Calculated properties

PBEsol ΔSCF on r2SCAN+rVV10 geometries gives a surface Ru atom (bonded to 6 Al and 4 Ru, and to Cl of the adsorbate; 0.1 Å above the adsorbate-free surface's top heavy atom; one of 2 alike) beside intact adsorbed SiMe2Cl2 on pristine RuAl(110) (adsorption density 1.00 nm⁻²) (remark: its lab check passed, but had no case like this; at best metastable, as a reacted form is lower) a core-level Ru 3d5/2 binding-energy shift (relative to the substrate's own line) of 0.01 eV.